Simulation summary

C12H10Cl2ZnN2O4 [P-1], +3% uniaxial strain along [100] by r²SCAN+D3(BJ) => CBM effective mass 2.93 mₑ
SbPbF₇ [P1̄, No. 2] by HISS => CBM effective mass 0.99 mₑ
2H-GaP, +1.5% shear deformation between [11̄00] and [0001] by GLLB-SC => CBM effective mass 0.19 mₑ; vs expt.: unstrained GaP (zincblende, F-43m): electron mass = 0.35 m_e (X minimum)
Zn₃SSe₂ [P3m1, No. 156] by r²SCAN => CBM effective mass 0.15 mₑ
In₃GaSe₃S [R3m, No. 160] by r²SCAN+D3(BJ) => CBM effective mass 0.13 mₑ
Rb₃NbSe₃Te [Cc, No. 9] by LDA => CBM effective mass 0.96 mₑ
Cs2SnF2Br4 [C2/m] by GGA-PBEsol => CBM effective mass 0.61 mₑ
Cd8Mg2SeSTe8 [P1] by GGA-PBEsol => CBM effective mass 0.09 mₑ